{"formula": "gaseous RuF2(CO)2", "case": "name: dicarbonyldifluororuthenium", "xc": "ωB97X-D3(BJ)", "remark": "a ground state's spin is unsure", "Ru partial atomic charge (Hirshfeld) [e]": 0.63, "net charge on each F atom from Hirshfeld population analysis [e]": -0.35, "Hirshfeld charge per carbonyl ligand [e]": 0.04}
{"formula": "gaseous RuCl(CO)3⁺", "case": "singlet, cation of: tricarbonylchlororuthenium", "xc": "ωB97X-D3(BJ)", "Ru partial atomic charge (Hirshfeld) [e]": 0.57, "Cl partial atomic charge (Hirshfeld) [e]": -0.10, "least positive net Hirshfeld charge on one coordinated CO [e]": 0.16, "most positive Hirshfeld charge on a single CO ligand [e]": 0.18}
{"formula": "gaseous Ru(CO)3(py)⁻", "case": "doublet, anion of: tricarbonyl(pyridine)ruthenium", "xc": "ωB97X-D3(BJ)", "Ru partial atomic charge (Hirshfeld) [e]": 0.18, "Hirshfeld charge per carbonyl ligand [e]": -0.23, "Hirshfeld charge on the pyridine ligand [e]": -0.49, "Hirshfeld spin population on the Ru atom": 0.02, "minimum Hirshfeld spin population on a single CO ligand": 0.03, "highest Hirshfeld spin population on one carbonyl ligand": 0.07}
{"formula": "gaseous Ru(EtCp)(CO)⁺", "case": "singlet, cation of: carbonyl(ethylcyclopentadienyl)ruthenium", "xc": "ωB97X-D3(BJ)", "Ru partial atomic charge (Hirshfeld) [e]": 0.50, "Hirshfeld partial charge on the C5H4Et ligand [e]": 0.42, "charge on the carbonyl ligand from Hirshfeld population analysis [e]": 0.08}
{"formula": "gaseous RuEt", "case": "name: ethylruthenium", "xc": "ωB97X-D3(BJ)", "remark": "a species has a lower, rearranged form", "Ru partial atomic charge (Hirshfeld) [e]": 0.22, "Hirshfeld partial charge on the ethyl (Et) ligand [e]": -0.22, "Hirshfeld spin population on the Ru atom": 2.92, "Hirshfeld spin density on the ethyl group": 0.09}
{"formula": "gaseous RuF2⁺", "case": "quartet, cation of: ruthenium difluoride", "xc": "ωB97X-D3(BJ)", "Ru partial atomic charge (Hirshfeld) [e]": 1.31, "net charge on each F atom from Hirshfeld population analysis [e]": -0.15, "Hirshfeld spin population on the Ru atom": 2.47, "integrated spin density on each F atom (Hirshfeld partitioning)": 0.26}
{"formula": "gaseous RuH(PF3)3", "case": "name: hydridotris(trifluorophosphine)ruthenium", "xc": "ωB97X-D3(BJ)", "Ru partial atomic charge (Hirshfeld) [e]": 0.09, "H partial atomic charge (Hirshfeld) [e]": -0.10, "least positive Hirshfeld charge on one trifluorophosphine ligand [e]": -0.01, "most positive Hirshfeld charge on one trifluorophosphine ligand [e]": 0.01, "Hirshfeld spin population on the Ru atom": 0.70, "Hirshfeld spin population on the H atom": 0.00}
{"formula": "gaseous Ru(EtCp)Me(CO)2⁻", "case": "doublet, anion of: dicarbonyl(ethylcyclopentadienyl)(methyl)ruthenium", "xc": "ωB97X-D3(BJ)", "Ru partial atomic charge (Hirshfeld) [e]": 0.30, "Hirshfeld partial charge on the C5H4Et ligand [e]": -0.42, "Hirshfeld charge of the methyl ligand [e]": -0.26, "least positive net Hirshfeld charge on one coordinated CO [e]": -0.37, "most positive Hirshfeld charge on a single CO ligand [e]": -0.25, "Hirshfeld spin population on the Ru atom": 0.33}
{"formula": "gaseous RuI3", "case": "name: ruthenium triiodide", "xc": "ωB97X-D3(BJ)", "Ru partial atomic charge (Hirshfeld) [e]": 0.28, "lowest Hirshfeld (stockholder) charge at any one iodine centre [e]": -0.12, "most positive iodine Hirshfeld atomic charge [e]": -0.04, "Hirshfeld spin population on the Ru atom": 2.29, "lowest Hirshfeld spin population (N_α − N_β) on one I atom": 0.23, "highest Hirshfeld spin population among the iodine atoms": 0.24}
{"formula": "gaseous Ru(PhEt)(dmbd)", "case": "name: (2,3-dimethylbutadiene)(ethylbenzene)ruthenium", "xc": "ωB97X-D3(BJ)", "Ru partial atomic charge (Hirshfeld) [e]": 0.32, "Hirshfeld charge on the ethylbenzene ligand [e]": -0.02, "Hirshfeld charge on the 2,3-dimethylbutadiene ligand [e]": -0.30}
{"formula": "gaseous RuI(CO)", "case": "name: carbonyliodoruthenium", "xc": "ωB97X-D3(BJ)", "remark": "a ground state's spin is unsure", "Ru partial atomic charge (Hirshfeld) [e]": 0.43, "I partial atomic charge (Hirshfeld) [e]": -0.35, "charge on the carbonyl ligand from Hirshfeld population analysis [e]": -0.08, "Hirshfeld spin population on the Ru atom": 2.97, "Hirshfeld spin population on the I atom": 0.04, "Hirshfeld spin population on the carbonyl ligand": 0.00}
{"formula": "gaseous Ru(allyl)Br(CO)2⁻", "case": "doublet, anion of: (allyl)bromodicarbonylruthenium", "xc": "ωB97X-D3(BJ)", "Ru partial atomic charge (Hirshfeld) [e]": 0.23, "net Hirshfeld charge on the allyl ligand [e]": -0.35, "Br partial atomic charge (Hirshfeld) [e]": -0.47, "least positive net Hirshfeld charge on one coordinated CO [e]": -0.24, "most positive Hirshfeld charge on a single CO ligand [e]": -0.19, "Hirshfeld spin population on the Ru atom": 0.71}